Simulation summary

Compound & Space group & System & Method & Remark & Result \\
\hline
monoclinic Zr$_2$AuC & No. 11 & - & r2SCAN & - & lattice constant a 3.277 Å; b 4.697 Å; lattice parameter c 8.811 Å \\
Ti4Nb4Mo7Pb & Imma & far pair & HSE06 & - & N(E) within ~0.4 eV of E$_F$ 0.800 states/eV per atom \\
AlB2-type MnB2 & P6/mmm & Sn substituting for Mn, 1 in 8 & r2SCAN & - & N(E) within ~0.4 eV of E$_F$ 0.242 states/eV per atom; spin polarization near E$_F$ -16.86 %; M$_{tot}$ per cell 2.16 μ_B; largest single-site spin moment (m$_{max}$) 3.619 μ_B \\
monoclinic Co$_6$AgCu & No. 12 & Ir incorporated on the Co sublattice (Ir$_{Co}$) (next to 2 Ag, 8 Co and 2 Cu), 1 out of 24 & r2SCAN & - & N(E) within ~0.4 eV of E$_F$ 0.829 states/eV per atom; spin polarization near E$_F$ -69.16 %; M$_{tot}$ per cell 43.84 μ_B; largest single-site spin moment (m$_{max}$) 1.946 μ_B \\
orthorhombic Ca$_2$CuO$_3$ & No. 71 & Al incorporated on the Cu sublattice (Al$_{Cu}$), 1 out of 5 & r2SCAN & doubtful & substitution energy -3.52 eV \\
BaMgO2 & Pnma & (010) surface, 6.9 Å film & PBEsol & doubtful: the cells may differ in a second way, such as a distortion that only some of them made, so their differences needn't come from the stated change & electron affinity 2.39 eV \\
Nb3S4 & P63/m & Sn substituting for Nb, 1 in 12 & SG4 & - & N(E) within ~0.4 eV of E$_F$ 0.406 states/eV per atom \\
hexagonal Hf$_2$N$_2$Se(11-20) surface & No. 194 & film thickness 5.4 Å & HSE06 & - & calculated band-gap energy 2.07 eV \\
Sc3Ir6Al2Ga19 & C2 & close pair & r2SCAN & doubtful: the cells may differ in a second way, such as a distortion that only some of them made, so their differences needn't come from the stated change & binding energy E$_b$ of the defect pair (negative for attraction) -0.305 eV \\
FeB$_2$ & - & slab model of the (10-10) surface, ≈10 Å thick, Fe → Ru substitution at the outermost Fe sites & SCAN+rVV10 & - & N(E) within ~0.2 eV of E$_F$ 0.322 states/eV per atom \\
trigonal ordered In$_{0.5}$Al$_{0.5}$As(11-20) surface & No. 156 & film thickness 16.6 Å & rVV10 & doubtful: it includes the strain energy of another functional's geometry & surface formation energy 0.63 J/m^2 \\
NiGeO3 & R-3 & (0001) surface, 4.5 Å film & PBEsol & - & largest single-site spin moment (m$_{max}$) 1.451 μ_B \\